Within PBE0-D3(BJ)//ωB97X-D3(BJ), gaseous CoF(CO)3 (name: tricarbonylfluorocobalt) (remark: not checked against measurements; a ground state's spin is unsure) is found to have a vertical ionization energy of 8.85 eV, a first adiabatic ionization energy of 8.29 eV and an adiabatic electron affinity (EA_a) of 1.63 eV.
Within PBE0-D3(BJ)//ωB97X-D3(BJ), gaseous ZrH2Cl2 (name: dichlorodihydridozirconium) (remark: not checked against measurements) is found to have a vertical ionization energy of 10.92 eV, an ionization energy (adiabatic, cation rearranged) of 8.31 eV, an EA_vert of 1.08 eV, an adiabatic electron affinity (EA_a) of 1.39 eV and a vertical electron detachment energy of the anion of 1.66 eV.
Within B2GP-PLYP-D3(BJ)//ωB97X-D3(BJ), gaseous In(SiH3)2 (name: bis(silyl)indium) (remark: not checked against measurements) is found to have a vertical ionization energy of 6.84 eV, a first adiabatic ionization energy of 5.95 eV, an EA_vert of 1.24 eV, an adiabatic electron affinity (EA_a) of 1.94 eV and a vertical electron detachment energy of the anion of 2.47 eV.
gaseous IrCp(py) (name: (cyclopentadienyl)(pyridine)iridium) was studied in r2SCAN-D4//ωB97X-D3(BJ) (remark: not checked against measurements), where its vertical ionization energy equals 7.23 eV and its ionization energy (adiabatic, cation rearranged) equals 6.64 eV.
Within CCSD(T)//ωB97X-D3(BJ), gaseous BMe3(NCMe) (name: (acetonitrile)trimethylboron) (remark: not checked against measurements) is found to have a vertical ionization energy of 9.45 eV, a first adiabatic ionization energy of 8.25 eV, an adiabatic electron affinity (EA_a) of 0.24 eV and a vertical electron detachment energy of the anion of 1.50 eV.
gaseous Mg(NH2) (name: amidomagnesium) was studied in CCSD(T)//ωB97X-D3(BJ) (remark: not checked against measurements), where its vertical ionization energy equals 7.14 eV, its first adiabatic ionization energy equals 7.08 eV, its EA_vert equals 1.03 eV, its adiabatic electron affinity (EA_a) equals 1.09 eV and its vertical electron detachment energy of the anion equals 1.11 eV.
Within r2SCAN-D4//ωB97X-D3(BJ), gaseous PtBr2(CO) (name: dibromo(carbonyl)platinum) (remark: not checked against measurements) is found to have a vertical ionization energy of 9.12 eV, a first adiabatic ionization energy of 9.12 eV, an EA_vert of 2.50 eV, an adiabatic electron affinity (EA_a) of 3.19 eV and a vertical electron detachment energy of the anion of 3.57 eV.
gaseous MoF (name: molybdenum monofluoride) was studied in B2GP-PLYP-D3(BJ)//ωB97X-D3(BJ) (remark: not checked against measurements), where its vertical ionization energy equals 7.95 eV, its first adiabatic ionization energy equals 7.90 eV and its EA_vert equals 0.78 eV.
gaseous SbH2Cl (name: chlorodihydridoantimony) was studied in r2SCAN-D4//ωB97X-D3(BJ) (remark: not checked against measurements), where its vertical ionization energy equals 9.79 eV, its ionization energy (adiabatic, cation rearranged) equals 9.18 eV, its EA_vert equals 0.18 eV, its adiabatic electron affinity (EA_a) equals 1.04 eV and its vertical electron detachment energy of the anion equals 1.97 eV.
gaseous InHI (name: hydridoiodoindium) was studied in CCSD(T)//ωB97X-D3(BJ) (remark: not checked against measurements), where its vertical ionization energy equals 7.84 eV, its first adiabatic ionization energy equals 7.04 eV and its adiabatic electron affinity (EA_a) equals 2.37 eV.
Within r2SCAN-D4//ωB97X-D3(BJ), gaseous Ni(C2Me2)(CO)3 (name: (2-butyne)tricarbonylnickel) (remark: not checked against measurements; the double hybrid and the other functionals disagree) is found to have a vertical ionization energy of 7.67 eV and a first adiabatic ionization energy of 7.50 eV.
Within r2SCAN-D4//ωB97X-D3(BJ), gaseous RhCl2 (name: rhodium dichloride) (remark: not checked against measurements) is found to have a vertical ionization energy of 9.66 eV, an EA_vert of 3.10 eV, an adiabatic electron affinity (EA_a) of 3.18 eV and a vertical electron detachment energy of the anion of 3.31 eV.